formula, case, method, remark, result
a-SiO2 slab with 4.1 surface OH per nm², "reaction O-[C5H15N2Si]* + MoCl5 → O-MoCl4* + [C5H15N2Si]Cl at a full inhibitor layer of tris(dimethylamino)(methyl)silane (bound by SiMe(NMe2)3 + H* → SiC5H15N2* + C2H7N; 1.4 per nm²), less one molecule per cell,, 1.45 nm² cell, gas at 10 Pa", transition-state theory on optB88-vdW//r2SCAN+rVV10, not checked against measurements; one patch of a glass that a learned potential made; the slab has a lower form; with estimated vibrations, decadic logarithm of the rate coefficient in s⁻¹ for reaction out of the adsorbed state at 400 °C -10.1
β-Si3N4(0001) with 6.0 OH and 6.0 NH per nm², "reaction O-[C3H9Si]* + Ru(EtCp)2 → O-Ru(EtCp)* + [C3H9Si]EtCp (Ru(EtCp)2 = bis(ethylcyclopentadienyl)ruthenium) at a full inhibitor layer of (dimethylamino)trimethylsilane (bound by SiMe3(NMe2) + H* → SiC3H9* + C2H7N; 2.0 per nm²), 1.50 nm² cell, gas at 10 Pa", transition-state theory on rev-vdW-DF2//r2SCAN+rVV10, "not checked against measurements; from a constrained structure, not a true saddle; the slab has a lower form; with estimated vibrations", decadic logarithm of the rate coefficient in s⁻¹ for reaction out of the adsorbed state at 250 °C -37.8
amorphous Al2O3 with 7.2 OH per nm², "reaction [C6H6N]* + Ru(tmm)(CO)3 → [C6H6N]Ru(tmm)(CO)2* + CO (Ru(tmm)(CO)3 = tricarbonyl(trimethylenemethane)ruthenium) at a full inhibitor layer of aniline (bound by aniline + OH* → C6H6N* + H2O; 4.5 per nm²), 1.11 nm² cell, gas at 10 Pa", transition-state theory on HSE06-D3(BJ)//r2SCAN+rVV10, "not checked against measurements; from a constrained structure, not a true saddle; one patch of a glass that a learned potential made; the slab has a lower form; with estimated vibrations", decadic logarithm of the rate coefficient in s⁻¹ for reaction out of the adsorbed state at 250 °C -59.0